PBEsol on r2SCAN geometries predicts that one impact of a neutral 50 eV Ar atom on Si(100)-(2×1), with one F on each dimer atom (incident along the normal, aimed at a point 0.1 Å from the middle of the widest gap between the top atoms, on a line that passes 1.89 Å from Si 1.2 Å below the top and 0.15 Å from Si 2.5 Å below the top, slab at 0 K, at the moment of the greatest force on the projectile) (remark: not checked against measurements; one trajectory, not a mean) has a potential energy with respect to the substrate at rest and the projectile at infinite separation of 23.18 eV.